DFT results

| crystal | case | theory | remark | result |
|---|---|---|---|---|
| a free-standing (011) film of 10 cation layers cut from monoclinic (P21/c) HfO2 | bare | r2SCAN+rVV10 | this method missed its lab check | cation interlayer relaxation Δd_1,2 vs. bulk (counted from the surface inward, top and bottom averaged) -17.6 %; cation interlayer relaxation Δd_2,3 vs. bulk (counted from the surface inward, top and bottom averaged) 6.1 %; cation interlayer relaxation Δd_3,4 vs. bulk (counted from the surface inward, top and bottom averaged) -2.8 %; cation interlayer relaxation Δd_4,5 vs. bulk (counted from the surface inward, top and bottom averaged) 1.0 %; cation interlayer relaxation Δd_5,6 vs. bulk (counted from the surface inward, top and bottom averaged) -1.0 % |
| slab model of the antipolar orthorhombic Pbca ZrO2 (010) surface (free-standing, 6 cation layers) | H2O adsorbed on both surfaces at 5 per 51 Å² each, indexed to lattice parameters 10.1, 5.3 and 5.1 Å | r2SCAN+rVV10 | not checked against measurements | cation interlayer relaxation Δd_1,2 vs. bulk (counted from the surface inward, top and bottom averaged) 0.6 %; cation interlayer relaxation Δd_2,3 vs. bulk (counted from the surface inward, top and bottom averaged) 0.0 %; cation interlayer relaxation Δd_3,4 vs. bulk (counted from the surface inward, top and bottom averaged) 0.0 % |